Simulation summary

| Formula | Space group | System | Method | Remark | Result |
|---|---|---|---|---|---|
| ScInTe3 | Cmc21 | holes | r2SCAN + spin-orbit coupling | The undoped crystal's own electrons and holes change the coefficient by 10 μV/K or more up to 10¹⁸ per cm³ at 600 K and up to 10¹⁹ at 900 K, and the second set's often at heavier doping and lower temperature too. Those values hang on the gap, and on giving electrons and holes the same relaxation time. r2SCAN usually makes a gap too narrow. HSE06 gives these bands a gap of 0.86 eV | maximum PF/τ at 300 K with a Seebeck coefficient of at least 100 μV/K in magnitude 2.4 ×10¹⁰ W/(m K² s) |
| orthorhombic BaYAgSe$_{2}$S | Cmcm | - | r2SCAN + spin-orbit coupling | - | Seebeck coefficient at zero doping and 900 K with 1/τ(E) ∝ DOS(E) -465 μV K⁻¹ |
| orthorhombic CsCuO | Cmcm | - | r2SCAN+rVV10 | - | mean force-constant self-term for Cs 33 N/m; mean force-constant self-term for Cu 215 N/m; mean force-constant self-term for O 182 N/m |
| double perovskite Sr$_{2}$YTaO$_{6}$ | - | - | DFT (r2SCAN) | - | high-frequency relative permittivity 4.04; phonon contribution to the static permittivity 22.3; optical refractive index 2.01; double refraction 0.010; normal-incidence reflectivity from ε$_{∞}$ 0.113; electronic polarisability 16.9 Å³ per formula unit |
| cubic Sc$_{4}$Co$_{7}$Ge$_{6}$ | Im$\bar{3}$m | - | DFT (r2SCAN) | - | mean force-constant self-term for Sc 133 N/m; mean force-constant self-term for Co 165 N/m; mean force-constant self-term for Ge 174 N/m |
| BaCaMgAs2 | Cmc21 | at 300 K | r2SCAN+rVV10 | - | frequency at 50% cumulative lattice thermal conductivity 44 cm-1; frequency at 90% cumulative lattice thermal conductivity 128 cm-1 |
| rhombohedral Bi$_{3}$InS$_{6}$ | R3m | - | r2SCAN and r2SCAN+rVV10 | - | high-frequency relative permittivity 10.5; phonon contribution to the static permittivity 33.8; optical refractive index 3.23; double refraction 0.721; normal-incidence reflectivity from ε$_{∞}$ 0.278; electronic polarisability 45.7 Å³ per formula unit |
| tetragonal La$_{2}$Hf$_{2}$O$_{5}$S$_{2}$ | I4/mmm | T = 300 K | DFT (r2SCAN) | - | lattice thermal conductivity κ$_{L}$ in the a direction 12 W m-1 K-1; lattice thermal conductivity κ$_{l}$ in the b direction 12 W m-1 K-1; κ$_{L}$,c 4.9 W m-1 K-1 |
| CsPdF3 | Pm-3m | - | DFT (r2SCAN) | - | ω$_{max}$ 431 cm-1; frequency of the uppermost LO branch as q → 0 431 cm-1; first moment of the normalized phonon density of states 190 cm-1; first-moment Debye temperature 365 K; largest frequency gap in the phonon band structure 44 cm-1; phonon zero-point energy E$_{ZP}$ 35.4 meV atom⁻¹ |
| orthorhombic Gd$_{3}$RuO$_{7}$ | Cmc2$_{1}$ | - | DFT (r2SCAN) | - | pressure derivative of the highest mode frequency 4.0 cm-1/GPa; mode Grüneisen parameter of the highest-frequency phonon 0.63; minimum mode Grüneisen parameter γ$_{min}$ (ω ≥ 50 cm-1) -6.9; bulk modulus 122 GPa |
| marcasite-type OsP$_{2}$ | - | - | DFT (r2SCAN) | - | Os phonon band center 172 cm-1; P phonon band center 370 cm-1 |
| trigonal LaZrSbO$_{6}$ | P312 | T = 600 K | DFT (r2SCAN) | - | κ$_{L}$ 2.7 W m-1 K-1; isotopically pure κ$_{ph}$ 2.7 W m-1 K-1; phonon thermal conductivity for a grain size of 100 nm 2.3 W m-1 K-1; lattice component of thermal diffusivity 1.0 mm²/s; heat capacity at constant volume (C$_{v}$) 2.65 MJ/(m³ K); heat-capacity-weighted anharmonic linewidth (% of frequency) 3.4 |
| tetragonal Ba$_{4}$OF$_{6}$ | P4$_{2}$/nmc | T = 300 K | DFT (r2SCAN) | - | κ$_{L}$ 4.1 W m-1 K-1; isotopically pure κ$_{ph}$ 4.1 W m-1 K-1; phonon thermal conductivity for a grain size of 100 nm 2.6 W m-1 K-1; lattice component of thermal diffusivity 2.3 mm²/s; heat capacity at constant volume (C$_{v}$) 1.79 MJ/(m³ K); heat-capacity-weighted anharmonic linewidth (% of frequency) 3.2 |
| cubic SrMgNiH$_{4}$ | P2$_{1}$3 | - | DFT (r2SCAN) | - | largest component of the Pockels tensor 3.53 pm/V; largest product of the cubed refractive index and the Pockels coefficient 56.5 pm/V; maximum electro-optic figure of merit n³r/ε (ε along the field) 3.25 pm/V; optical refractive index 2.52 |
| triclinic BiMn(BO$_{3}$)$_{2}$ | P$\bar{1}$ | T = 300 K | r2SCAN+U | - | frequency at 50% cumulative lattice thermal conductivity 60 cm-1; frequency at 90% cumulative lattice thermal conductivity 279 cm-1 |
| orthorhombic Cd$_{3}$BeO$_{4}$ | Pmn2$_{1}$ | - | DFT (r2SCAN) | - | Cd phonon band center 122 cm-1; Be phonon band center 601 cm-1; O phonon band center 427 cm-1 |